At the HSE06+D3(BJ) level, rhombohedral tungsten disulfide shows a calculated VBM–CBM gap of 1.57 eV. When WS2 (R3m) is measured, the optical gap is 2.07 eV (3R).

At the PBEsol+DMFT level, Hf<sub>2</sub>TaVS<sub>4</sub>Se<sub>4</sub> (#12) shows a calculated VBM–CBM gap of 0.00 eV.

According to HSE06, RbNaH2 (Amm2) has a calculated VBM–CBM gap of 3.21 eV.

At the r2SCAN+D3(BJ)-ATM level, Mg<sub>2</sub>Zn<sub>3</sub>HgO<sub>6</sub> (#5) shows a calculated VBM–CBM gap of 0.94 eV.

According to DD-r2SCANH, CuAu-ordered InGaP2 (P-4m2) (-0.5% uniaxial strain along [001]) has a calculated VBM–CBM gap of 1.83 eV. As measured, unstrained Ga0.5In0.5P (alloy, F-43m) has a band gap of 1.85 eV (direct).

At the HSE06+D3(BJ) level, TeSe<sub>3</sub>O<sub>8</sub> (#40) (under uniaxial strain of -2% in the [010] direction) shows a calculated VBM–CBM gap of 4.63 eV.

According to LDA, titanium nitride bromide (#166) (at the lattice parameters of ZrNBr) has a calculated VBM–CBM gap of 0.88 eV.

According to MS-B86bl, CaGaP (#129) has a calculated VBM–CBM gap of 0.00 eV.